Sc$_3$Pt$_2$Sn$_3$(10$\bar{1}$0) slab (P$\bar{6}$2m, hexagonal), film thickness 12.8 Å by r2SCAN+SOC → mean density of states in a window of roughly ±0.2 eV centred on E$_F$ 0.484 states/eV per atom
Zr$_3$Se$_4$ (C2/m, monoclinic) by PET-MAD-S 1.6 (machine-learned potential) → volume 23.0 Å^3/atom
ZrPdAg (P63/mmc), (11-20) surface, 4.7 Å film by HSE03 → mean density of states in a window of roughly ±0.2 eV centred on E$_F$ 0.722 states/eV per atom
rutile-type RuO$_2$, substitutional bromine impurity at the oxygen site, site fraction 1/16 by r²SCAN → substitution energy E$_{sub}$ 4.01 eV
Mg$_2$Cd$_3$SSe$_4$ (Imm2, orthorhombic), neutral selenium vacancy (next to 3 Cd and 1 Mg), simulation box of 30 atoms by HSE → calculated max. energy gap near E$_F$ 2.403 eV, calculated electronic gap between occupied and empty levels 2.403 eV
LiPb5Cd2Te8 (P1), close pair by PET-MAD-S 1.6 (machine-learned potential) → pair interaction energy E$_{int}$ (negative values indicate attraction) 0.405 eV
BaPd$_2$Au(10$\bar{1}$0) slab (R$\bar{3}$m, rhombohedral), film thickness 8.0 Å by r2SCAN+SOC (remark: doubtful: it includes the strain energy of another functional's geometry) → specific surface energy 1.11 J/m^2
Ti$_3$Ru (Cmcm, orthorhombic) by SevenNet-0 (machine-learned potential) (remark: without LO-TO splitting) → highest-frequency Γ mode without LO–TO splitting 185 cm^-1